DFT results

According to hybrid DFT (HSE06), Ti3NbVO11 in P21/m, no. 11 has a theoretical VBM–CBM gap of 2.30 eV.